Simulation summary

With r2SCAN+rVV10, we obtain for Ag substituting for Sn in 2H-SnS2 (space group P-3m1) (1 in 9) a net spin moment of the cell of 1 μB and a largest spin moment on one atom of 0.195 μB.
With r2SCAN+rVV10, we obtain for Pb on the Al site (Pb_Al) (site 1 of 2) in In₄Al₂P₃As₃ (space group P3m1) (1 in 8) (remark: doubtful: the moment doesn't fit the electron count, so bands are partly filled on this k-mesh) a net spin moment of the cell of 0.713 μB and a largest spin moment on one atom of 0.084 μB.
Calculations on Fe on the vanadium site (Fe_V) (site 1 of 3) in TaV₃Ga₂C₂ (space group P3m1) (16.7% Fe) with DFT-LDA (remark: doubtful) yield a net spin moment of the cell of 1.636 μB.
With BEEF-vdW, we obtain for Fe on the Ir site (Fe_Ir) in IrCoGa₂ (space group Fm-3m) (1 in 8) (remark: doubtful) a net spin moment of the cell of 0.608 μB.